Computed values

PET-OMat-S (machine-learned potential) gives Ca4SnAs [P4/mmm] a C44 of 18.22 GPa, a ν (Hill average) of 0.207, an aggregate compressional wave velocity VP of 4.612 km/s, a vt (polycrystal) of 2.803 km/s and a Debye temperature derived from elastic moduli of 289.2 K.
PBEsol predicts that TlGa₄AlSb₆ [P3m1] has a C44 of 22.99 GPa, a ν (Hill average) of 0.279, an aggregate compressional wave velocity VP of 3.782 km/s, a vt (polycrystal) of 2.095 km/s and a Debye temperature derived from elastic moduli of 223.8 K.
PET-MAD-S 1.6 (machine-learned potential) predicts that YTi₂N₃ [I4/mmm] has a C44 of 136.0 GPa, a ν (Hill average) of 0.207, an aggregate compressional wave velocity VP of 8.435 km/s, a vt (polycrystal) of 5.128 km/s and a Debye temperature derived from elastic moduli of 751.5 K.
PET-OMat-S+D3(BJ) (machine-learned potential) predicts that In₂S₂Se [R3̄m] has a C44 of 14.74 GPa and a ν (Hill average) of 0.256.
PET-OMat-S (machine-learned potential) predicts that HfPd2Mn [I4/mmm] has a C44 of 76.39 GPa, a ν (Hill average) of 0.292, an aggregate compressional wave velocity VP of 3.890 km/s, a vt (polycrystal) of 2.106 km/s and a Debye temperature derived from elastic moduli of 277.1 K.
PET-MAD-S 1.6+D3(BJ) (machine-learned potential) gives ordered Cd₀.₇₅Zn₀.₂₅S₀.₂₅Te₀.₇₅ [P3m1] a C44 of 13.15 GPa, a ν (Hill average) of 0.345, an aggregate compressional wave velocity VP of 3.472 km/s, a vt (polycrystal) of 1.688 km/s and a Debye temperature derived from elastic moduli of 181.0 K.
GAM gives ordered Mg₀.₇₅Hg₀.₂₅S [P4̄3m] a C44 of 31.27 GPa, a ν (Hill average) of 0.319, an aggregate compressional wave velocity VP of 4.812 km/s, a vt (polycrystal) of 2.483 km/s and a Debye temperature derived from elastic moduli of 286.7 K.
MACE-MPA-0 (machine-learned potential) predicts that SrHfCu₄Al₂ [P6̄m2] has a C44 of 36.83 GPa, a ν (Hill average) of 0.278, an aggregate compressional wave velocity VP of 4.181 km/s, a vt (polycrystal) of 2.318 km/s and a Debye temperature derived from elastic moduli of 293.3 K.
GFN1-xTB (tight binding) gives ordered Ga₀.₂₅Al₀.₇₅As₀.₇₅Sb₀.₂₅ [R3m] a C44 of 23.86 GPa, a highest Γ-point phonon frequency of the simulation cell of 344.5 cm^-1, a ν (Hill average) of 0.305, a Vickers hardness (empirical model) of 3.727 GPa, an aggregate compressional wave velocity VP of 4.444 km/s and a vt (polycrystal) of 2.354 km/s.
HSE06 predicts that CuPbBi [F4̄3m] has a C44 of 9.98 GPa, a ν (Hill average) of 0.358, an aggregate compressional wave velocity VP of 2.799 km/s, a vt (polycrystal) of 1.316 km/s and a Debye temperature derived from elastic moduli of 148.9 K.
PET-MAD-S 1.6 (machine-learned potential) gives HfZr4TaN6 [P3m1] a C44 of 150.4 GPa, a ν (Hill average) of 0.200, an aggregate compressional wave velocity VP of 6.936 km/s, a vt (polycrystal) of 4.248 km/s and a Debye temperature derived from elastic moduli of 615.5 K.
SevenNet-l3i5 (machine-learned potential) gives Ti2Ru2NiCuAl2 [P-4m2] a C44 of 47.68 GPa, a ν (Hill average) of 0.428, an aggregate compressional wave velocity VP of 5.560 km/s, a vt (polycrystal) of 1.968 km/s and a Debye temperature derived from elastic moduli of 278.0 K.